Calculations on a single O adatom on W(211) with PBEsol yield a dTS(ad–W), shortest, lowest-barrier hop of 1.74 angstrom, an adatom z coordinate at the saddle point of the easiest hop, with the clean surface's topmost atom at z = 0 of 1.92 angstrom, a Bader charge at the saddle point for the most favorable hop of -0.90 e and an absolute value of the Hirshfeld-projected spin moment on the adatom, easiest-hop TS of 0.00 μB.